DFT results

Crystal  Space group  Case  Functional  Calculated minimum direct band gap [eV]
orthorhombic Hg2ZnS3  Cmc21, no. 36  (010) facet, 7.0 Å thick layer  HSEsol  1.968